Computed values

Compound  System  Method  Remark  Pt 4f7/2 BE (vs. EF, one-point calibration to experiment) [eV]  ΔEB(Pt 4f7/2) relative to the substrate line [eV]
bare Pt(111)  surface Pt atom (bonded to 9 Pt, and to I of the adsorbate; level with the adsorbate-free surface's top heavy atom; one of 6 alike) beside reacted SiH2I2 (split into SiH (on Pt), H (on Pt) and 2 × I (on Pt)), coverage 0.94 per nm²  RPBE ΔSCF on r²SCAN+rVV10 geometries  its lab check passed, but had no case like this; other products may be lower  70.98  -0.08